Calculated properties

Formula, Symmetry, System, Theory, Calculated energy gap [eV]
InAuSb, P3m1, "(11-20) face, 12.2 Å thick layer", HSE06, 0.0